DFT results

Crystal  Case  Functional  Result
first intermediate in the aqueous cleavage of the Si-O bond of Si(OH)2-O in the ring Si(OH)2O(Si(OH)2O) (a cluster model of strained SiO2) by water  3 further explicit waters, in pure water, associative path; at this point: adduct  ωB97M-V/SMD//B3LYP-D4  Si-O WBO (bond to leaving group) 0.64; IAO partial charge of the central Si 1.88 e; IAO atomic charge on the departing O atom -1.06 e
intermediate in the aqueous cleavage of the Si-O bond of Si(OH)3-OSn(OH)3 (a cluster model of a silicate of Sn) by HF  3 further explicit waters, etchant at 1 mol/L, associative path; at this point: adduct  ωB97M-V/SMD//B3LYP-D4  Si-O WBO (bond to leaving group) 0.46; IAO partial charge of the central Si 1.93 e; IAO atomic charge on the departing O atom -0.85 e; Si-F WBO (newly formed bond) 0.51
third transition state in the aqueous cleavage of the Si-O bond of Si(CH2SiH3)(OH)2-OSiH3 (a cluster model of a low-k film or a silane's monolayer) by H3PO4  3 further explicit waters, etchant at 1 mol/L, associative path; at this point: Si-O breaks and 2 H transfers  ωB97M-V/SMD//B3LYP-D4  Si-O WBO (bond to leaving group) 0.34; IAO partial charge of the central Si 1.78 e; IAO atomic charge on the departing O atom -0.95 e
third transition state in the aqueous cleavage of the Si-O bond of Si(OH)F2-OSiH3 (a cluster model of SiO2) by HF2⁻ with NH4⁺  3 further explicit waters, etchant at 1 mol/L, its parts already together, associative path; at this point: 2 H transfers  ωB97M-V/SMD//B3LYP-D4  Si-O WBO (bond to leaving group) 0.50; IAO partial charge of the central Si 1.95 e; IAO atomic charge on the departing O atom -1.00 e